Calculated properties

SCAN predicts that W₄NbMoC₆ (tungsten niobium molybdenum carbide) (No. 8) (remark: doubtful: it includes the strain energy of another functional's geometry) has an energy relative to the composition-weighted average of W₂MoC₃ and W₂NbC₃ in their Cm forms of -0.737 meV/atom.